{"formula": "rhombohedral MgZnO₂", "sg": "R3̄m", "case": "-2% uniaxial strain along [0001]", "xc": "HSE06@PBE", "calculated band gap Eg [eV]": 4.58, "experiment": "Mg0.5Zn0.5O (alloy): band gap = 4.5 eV (film, metastable solid solution)"}
{"formula": "monoclinic H₄MnO₂Br₂", "sg": "C2/m", "case": "+2% uniaxial strain along [010]", "xc": "DFT (PBEsol)", "remark": "not the ground state", "maximum local spin moment [Bohr magnetons]": 4.436, "E_strain [meV per atom]": 0.291, "σ_uniaxial (tensile > 0) [GPa]": 0.420}
{"formula": "Dy2CoPtO6", "sg": "P21/c", "xc": "PBE+U", "volume [A^3/atom]": 11.8}
{"formula": "SnPtS4", "case": "sheet, on the lattice of SnPtSe4", "xc": "DFT (PBEsol)", "E_vac − E_CBM [eV]": 4.96}